Simulation summary

## Al₈AgCuRh₂ [P1̄, no. 2], neutral Cu antisite on the Al site (site 2 of 4), 24-atom cell, from the pure elements
DFT (PBEsol) results
E_form: -0.3 eV

## ZrSr₅BaO₈ [Immm, no. 71]
rigid-ion Morse (force field) results
cell volume per atom: 18 Å³ per atom

## TlMoOI₄ [C2, no. 5]
PBEsol+SOC results
remark: not the ground state
largest local spin magnetic moment μ_spin: 0.665 μB
maximum on-site orbital magnetic moment (absolute value): 0.092 μB

## SiSbSe₃ [R3̄, no. 148], sheet, 2 layers
r2SCAN+D3(BJ) results
hole conductivity effective mass (directional harmonic mean): 0.821 m_e

## WTaN₂ [Cmc2₁, no. 36], (110)-oriented surface, 12.2 Å film
HSE06 hybrid DFT results
remark: doubtful: it includes the strain energy of another functional's geometry
surface energy γ: 2.3 J m⁻²

## Pd₃Ca₂Sb₄ [I4/mmm, no. 139], neutral Pd-site vacancy (site 2 of 3), 36-atom cell, from the pure elements
DFT (PBEsol) results
E_form: 1.2 eV

## NbRuP [Pnma]
r2SCAN meta-GGA results
DOS near E_F (about ±0.4 eV): 0.368 states/eV per atom

## Al₄Co [I4/mmm, no. 139], neutral C in an interstitial position, 25-atom cell
MGGAC results
DOS near E_F (about ±0.4 eV): 0.343 states/eV per atom

## MoY₆O₁₂ [R3̄, no. 148], Hf-on-Y substitution, 1 in 12
HSE06 hybrid DFT results
lattice parameter along the a axis: 9.721 Å
length of lattice vector c: 9.238 Å
mean dopant–neighbour distance over the 7 closest atoms: 2.199 Å
lattice volume change on a per-atom basis: -1.364 %

## barium manganese tungstate [I4/mmm, no. 139], S-on-O substitution, 1 in 18
r2SCAN meta-GGA results
remark: not the ground state
net spin magnetic moment per cell: 15 μB
largest local spin magnetic moment μ_spin: 4.316 μB

## VMo2C2 [R-3m], (11-20) surface, 10.3 Å film
DFT-LDA results
remark: doubtful: it includes the strain energy of another functional's geometry
surface energy γ: 3.5 J m⁻²

## InHg₂CuSe₄ [Cm, no. 8], (010)-oriented surface, 6.3 Å film
HSE06 hybrid DFT results
electron affinity: 4.1 eV

## CrGaInScO₆ [R3, no. 146]
B3PW91 results
calculated electronic band gap: 4.1 eV

## CrTeSe4 [P2/m]
mTASK results
DOS near E_F (about ±0.4 eV): 0.269 states/eV per atom
electron spin polarization in an energy window around E_F: 33.09 %
largest local spin magnetic moment μ_spin: 3.374 μB

## Al₂Cu₂NiPtTi₂ [P4̄m2, no. 115], Mn-on-Ti substitution, 1 in 8
r2SCAN meta-GGA results
DOS near E_F (about ±0.4 eV): 0.454 states/eV per atom
electron spin polarization in an energy window around E_F: 3.45 %
net spin magnetic moment per cell: 3.208 μB
largest local spin magnetic moment μ_spin: 3.945 μB

## ZrPtSe2Te2 [Cm], sheet, 1 layer
r2SCAN+D3(BJ) results
E_form: -0.7 eV atom⁻¹